DFT results

Compound & Space group & Case & Theory & Remark & Result & lab value \\
\hline
BaFe$_{2}$P$_{2}$(101) surface & I4/mmm, tetragonal & 7.2 Å film & PBEsol & doubtful & DOS near E$_{F}$ (about ±0.2 eV) 1.250 states/eV per atom & - \\
ordered InAl$_{0.5}$Ga$_{0.5}$O$_{3}$ & R3, rhombohedral & - & r2SCAN & - & directionally averaged hole effective mass (harmonic mean) 1.714 m₀; Voigt–Reuss–Hill shear modulus 93.32 GPa; Young's modulus E in the Hill approximation 240.4 GPa; elastic constant C$_{11}$ 371.8 GPa; elastic constant C$_{12}$ 166.2 GPa; elastic constant C$_{13}$ 101.9 GPa & - \\
ordered Ba$_{0.5}$Sr$_{0.5}$Zr$_{0.5}$Ti$_{0.5}$O$_{3}$ & F$\bar{4}$3m, cubic & - & r2SCAN & - & average volume per atom 13.4 Å³/atom & - \\
N$_{3}$Sc$_{2}$Y & P$\bar{3}$m1, trigonal & $\mathrm{O_{N}}$ center (next to 3 Sc and 3 Y), 1 in 12 & SevenNet-0 (machine-learned potential) & - & substitutional energy -2.98 eV & - \\
BaCl$_{2}$ & - & thin (110)-oriented layer, about 10 Å thick, with Pb for the outermost Ba & PBE & - & mean nearest-neighbour distance 2.929 Å; height difference Δz between the highest and lowest atoms 7.631 Å; distance from a substituted site to the nearest host atom in the film 2.831 Å & - \\
antifluorite K$_{2}$Se & - & - & LDA & - & E$_{f}$ -1.14 eV/atom & formation enthalpy = -395 kJ/mol (298 K) \\
ordered In$_{0.2}$Ga$_{0.4}$Al$_{0.4}$N & Cm, monoclinic & $\mathrm{Va_{Al}}^{0}$ center (site 2 of 2), 30-atom cell & PBEsol & - & average outward displacement of the defect's nearest neighbors 0.245 Å; maximum change in position of a host atom 0.283 Å & - \\
C$_{3}$Si & Cm, monoclinic & - & LDA & doubtful: it includes the strain energy of another functional's geometry & mixing energy relative to Si and C in the C2/m structure 510.8 meV per atom & - \\
Al2WMo3 & P2/m & - & EAM (force field) & - & Debye characteristic temperature from elastic data 356.8 K & - \\
Hf4PtCd & C2/m & (100) surface, 22.6 Å film & PBEsol & - & DOS near E$_{F}$ (about ±0.2 eV) 0.958 states/eV per atom & - \\
fluorite-type NiSi$_{2}$(111) surface & - & 9.3 Å film & PBEsol & - & work function φ 4.54 eV & NiSi2 (Fm-3m): work function = 5.03 eV \\
InTl & R$\bar{3}$m, rhombohedral & - & PBE & - & unit-cell parameter a 3.442 Å; c-axis lattice parameter 16.88 Å; theoretical density 9.180 g/cm3; mean nearest-neighbour distance 3.442 Å; minimum interatomic distance 3.442 Å & - \\